Simulation summary

GGA-PBEsol predicts that AuYSi (Pnma) has a lattice constant a of 7.035 Å, a lattice constant b of 4.225 Å and a lattice constant c of 7.720 Å.